shorted FeCAP made of (001)-oriented Pca21 Hf₀.₅Zr₀.₅O₂ and (111)-oriented, titanium-terminated TiN electrodes, 8 cation planes thick, ordered alloy, rock-salt TiN strained to fit the film, abrupt single-domain model, polarization counted from cubic fluorite, with La in place of all the outermost cations and 1/2 O removed for each outermost cation at its top interface, polarized toward the top interface by r2SCAN+rVV10 (remark: not checked against measurements) -> polarisation perpendicular to the film for its central atomic structure at E = 0, relative to Fm-3m fluorite 54.3 μC cm⁻², εzz at the film center (relative to bulk at the same in-plane lattice) 0.0 %, bulk value of the average out-of-plane cation–anion polar shift 0.29 Å
short-circuited capacitor of (001)-oriented monoclinic Hf₀.₅Zr₀.₅O₂ (space group P21/c) with (110)-oriented iridium electrodes, 8 cation planes thick, ordered alloy, clamped to the polar phase's lattice, twofold axis a along the polar phase's long axis, fcc Ir strained to fit the film, abrupt single-domain model by r2SCAN+rVV10 (remark: not checked against measurements) -> polarisation perpendicular to the film for its central atomic structure at E = 0, relative to Fm-3m fluorite 0.0 μC cm⁻², electric displacement at the centre of the film 0.0 μC cm⁻², εzz at the film center (relative to bulk at the same in-plane lattice) 0.2 %